First-principles data

Compound	Space group	Case	Functional	Remark	Result
TaMo5	P-3m1	-	EAM (force field)	-	lowest Γ-point phonon frequency excluding acoustic modes (imaginary reported as negative) 141.8 cm^-1
Au3AgCu2	P4/mmm	-	r2SCAN meta-GGA	-	cell volume per atom 15.5 Å^3/atom
D022 VPd3	I4/mmm	-	AM05+SOC	-	calculated band gap 0.00 eV
HgB2C8N8	P-3m1	-	MVS	-	calculated direct band gap 5.692 eV
YRh2B2	Fddd	-	AM05	-	near-Fermi-level density of states (DOS, window half-width ≈ 0.2 eV) 0.433 states/eV per atom
Hf4GaP	I422	-	r2SCAN meta-GGA	-	phonon-induced electrical resistivity parallel to the basal plane at room temperature 41.66 μΩ-cm; c-axis resistivity due to electron-phonon scattering at room temperature 20.01 μΩ-cm; total EPC strength λ 0.307; electronic mean free path at room temperature 7.953 nm
Zr3V2Zn	P4/mmm	on the lattice of Zr3Ti2Zn	BEEF-vdW	-	near-Fermi-level density of states (DOS, window half-width ≈ 0.2 eV) 1.684 states/eV per atom
Ta3Mn3Ir3Al2Tl	Imm2	-2.25% biaxial strain in the (001) plane, other dimensions held	DFT (PBEsol)	-	lowest Γ-point phonon frequency excluding acoustic modes (imaginary reported as negative) 95.07 cm^-1
HfNbSnC	P-3m1	-	WC	-	near-Fermi-level density of states (DOS, window half-width ≈ 0.2 eV) 0.367 states/eV per atom
Nb6GePt	Pm-3	-	LAK	-	formation enthalpy -0.38 eV per atom
TiSiO4 (titanium orthosilicate)	I-4m2	-	mBEEF	doubtful	m_e* 1.17 m₀
Cd2SeTe	R3m	-1% uniaxial strain along [0001]	bond-order (force field)	-	cell volume per atom 30.5 Å^3/atom